Q: What does r2SCAN+rVV10 give for WCl6 on hydroxylated anatase TiO2(001) with 4.7 terminal OH per nm² (coverage 0.78 per nm², intact) (remark: the real surface's reconstruction is left out)?
A: The nearest nonbonded approach of adsorbate Cl to surface Ti is 3.44 Å and the largest change in W-Cl bond length on adsorption is 0.036 Å.